Simulation summary

| compound | symmetry | case | functional | remark | computed largest energy gap near the Fermi level [eV] | total magnetic moment per cell [μ_B] | maximum atom-resolved spin moment [μ_B] |
|---|---|---|---|---|---|---|---|
| InAl3Te4 | P63mc, No. 186 | Si_Al (site 2 of 3), sublattice concentration 1/18 | PBE0-1/3 | doubtful | 0.893 | 0.500 | 0.049 |